| compound | space group | theory | mean interatomic distance between rhodium and its 12 nearest neighbouring atoms [Å] |
|---|---|---|---|
| RhPtNi2Cu4 | Fmm2 | r²SCAN | 2.595 |